First-principles data

Calculations on a Zn atom (bonded to 4 O at 1.89 to 2.10 Å) in amorphous InGaZnO4 of low density (4.75 g/cm³) (defect-free, quenched sample 5) with HSE06 on r2SCAN geometries (remark: such values missed their lab check; a learned potential made the glass) yield a ⁶⁷Zn NQCC (C_Q) of -27.5 MHz.